We ran r2SCAN+rVV10 on PH3 on fluorinated rutile GeO2(110) (5.6 terminal F and 5.6 bridging F per nm²) (undissociated, 0.93 molecules/nm²) (remark: not checked against measurements; depends on the slab's thickness) and found that its adsorption energy E_ads (negative = exothermic) is -0.25 eV. We ran RPBE//rev-vdW-DF2 on SiH4 on acac-precovered Ir(211) (1.6 acac/nm²) (1.82 nm² cell, acac: acetylacetonate) (remark: the same calculation in rev-vdW-DF2 missed its lab check on clean surfaces; the layer rearranges into a lower form than its reference; it may split as it lands; the search may have missed a lower arrangement of the layer) and found that its E_ads (negative if bound) is 0.14 eV. When Mo(CO)6 adsorbed on hydroxylated m-HfO2(001), 7.6 bridging OH nm⁻² (undissociated, 0.95 molecules/nm²) is calculated with r2SCAN+rVV10 (remark: not checked against measurements), the adsorption energy E_ads (negative = exothermic) is -0.74 eV. When PH3-adsorbed slab of hydroxylated tetragonal SrTiO3(001), SrO-ended, with 3.3/nm² OH bridging pairs of Sr and 3.3/nm² lattice OH (undissociated, 0.83 molecules/nm²) is calculated with ωB97M-V//r2SCAN+rVV10 (remark: not checked against measurements; the real surface's reconstruction is left out; the surface is metastable, as it has a lower form), the adsorption energy E_ads (negative = exothermic) is -0.40 eV. When N2H4 on acac-precovered Mo(321) (1.8 acac/nm²) (1.67 nm² cell, acac: acetylacetonate) is calculated with RPBE//rev-vdW-DF2 (remark: the same calculation in rev-vdW-DF2 missed its lab check on clean surfaces; the layer has a lower arrangement that the search missed), the E_ads (negative if bound) is -0.87 eV. We ran r2SCAN+rVV10//rev-vdW-DF2 on cyclo-C(CH2CH3)CH2CH2CH2CH/CoSi2(110) (Co/Si termination) (remark: the same calculation in rev-vdW-DF2 missed its lab check) and found that its E_ads (negative if bound) is -1.36 eV and its formation energy w.r.t. CH4(g) + H2(g) is 5.29 eV. When Al(C2H5)2(acac)* on Al–Ru-terminated RuAl(110) (acac: acetylacetonate) is calculated with optB88-vdW//rev-vdW-DF2 (remark: the same calculation in rev-vdW-DF2 missed its lab check), the E_ads (negative if bound) is -2.41 eV and the E_form using solid Al and CH4, H2O and H2 gases as references is 3.43 eV. We ran RPBE-D3//r2SCAN+rVV10 on SiH(NMe2)3 adsorbed on fluorinated bixbyite In2O3(111), with 3.4 bridging F per nm² (undissociated, 0.56 molecules/nm²) (remark: not checked against measurements; at best metastable, as a reacted form is lower in r2SCAN+rVV10; a bond of the surface opens) and found that its adsorption energy E_ads (negative = exothermic) is -1.18 eV. We ran RPBE-D3//r2SCAN+rVV10 on Ru(EtCp)2 adsorbed on bare β-Si3N4(0001) (undissociated, 0.67 molecules/nm²) (remark: not checked against measurements; partly dissociated, with a bond stretched by over 18%; the surface is metastable, as it has a lower form) and found that its adsorption energy E_ads (negative = exothermic) is -3.26 eV. We ran RPBE on O2 on the clean W-terminated WC(0001) surface (undissociated, 1.14 molecules/nm²) (remark: the same calculation in r2SCAN+rVV10 missed its lab check; at best metastable, as a reacted form is lower in r2SCAN+rVV10) and found that its adsorption energy E_ads (negative = exothermic) is -0.73 eV. When F(ads) on tetragonal WSi2(112) with Si termination and 4.8 Cl(ads) per nm² already present (A = 1.24 nm²) is calculated with rev-vdW-DF2 (remark: this method missed its lab check on clean surfaces; the surface itself rearranges; the layer rearranges into a higher form than its reference, and a lower one may exist), the E_ads (negative if bound) is -4.93 eV and the adsorption energy relative to that on the clean surface (positive = destabilized) is 0.72 eV. We ran ωB97M-V//r2SCAN+rVV10 on XeF2 adsorbed on Ge(100)-(2×1), with one OH and one H on each dimer, and every OH on the same side of the row (coverage 0.78 per nm², intact) (remark: not checked against measurements; at best metastable, as a reacted form is lower in r2SCAN+rVV10) and found that its adsorption energy E_ads (negative = exothermic) is -0.48 eV. When the NiCl2 adsorbate on the NiAl(110) slab with mixed Al–Ni termination and a pre-existing adlayer of 7.5 CH3 units per nm² (A = 0.94 nm²) is calculated with rev-vdW-DF2 (remark: this method missed its lab check on clean surfaces; the layer rearranges into a higher form than its reference, and a lower one may exist; the layer has a lower arrangement that the search missed), the E_ads (negative if bound) is -2.45 eV and the adsorption energy relative to that on the clean surface (positive = destabilized) is 0.65 eV. We ran optB88-vdW//rev-vdW-DF2 on AlH3(N(CH3)3) adsorbed on Al/Co-terminated CoAl(110) precovered with 17.6 Co per nm² (A = 0.91 nm²) (remark: the same calculation in rev-vdW-DF2 missed its lab check on clean surfaces; an adsorbed state may be short-lived; it may split as it lands) and found that its E_ads (negative if bound) is -2.87 eV and its adsorption energy relative to that on the clean surface (positive = destabilized) is 0.43 eV. We ran optB88-vdW//rev-vdW-DF2 on SiH2Cl2 adsorbed on Si-terminated Mo3Si(110) precovered with 17.7 Mo per nm² (1.35 nm² cell) (remark: the same calculation in rev-vdW-DF2 missed its lab check on clean surfaces; an adsorbed state may be short-lived; it may split as it lands) and found that its E_ads (negative if bound) is -1.25 eV. When Ru(EtCp)2 adsorbed on Ru(0001) precovered with 7.5 CO per nm² (A = 1.59 nm²) is calculated with RPBE//rev-vdW-DF2 (remark: the same calculation in rev-vdW-DF2 missed its lab check on clean surfaces), the E_ads (negative if bound) is 1.56 eV and the adsorption energy relative to that on the clean surface (positive = destabilized) is 0.98 eV.